DFT results

Be3Zn2Se5 (R3m) by MACE-MPA-0+D3(BJ) (machine-learned potential) => Hill shear modulus 34.20 GPa, VRH Young's modulus 89.31 GPa, C11 125.8 GPa, C12 52.19 GPa, C13 44.97 GPa, C33 155.1 GPa